r2SCAN-D4/SMD//B3LYP-D4 gives the aqueous conversion of Si(OH)3(OCH2CH3) and H3PO4 into CH3CH2OH and Si(OH)3(OP(O)(OH)2) (undissociated molecules at 1 mol/L in pure water, no explicit solvent) (remark: checked against only a few measurements) a Gibbs free energy of reaction at 25 °C of -2.0 kJ/mol.

PBE0-D3(BJ)/SMD//B3LYP-D4 predicts that the aqueous reaction with reactants H2O and Zr(OH)(OSiH3)3 and products SiH3(OH) and Zr(OH)2(OSiH3)2 (undissociated molecules at 1 mol/L in pure water, no explicit solvent) (remark: checked against only a few measurements) has a Gibbs free energy of reaction at 25 °C of 19.9 kJ/mol.